{"formula": "gas-phase dissociative electron attachment e⁻ + Si(nPr)(OMe)3 → Si(OMe)3⁻ + nPr", "xc": "B2GP-PLYP-D3(BJ)//ωB97X-D3(BJ)", "remark": "not checked against measurements", "0 K thermochemical limit for the reaction [eV]": 2.62}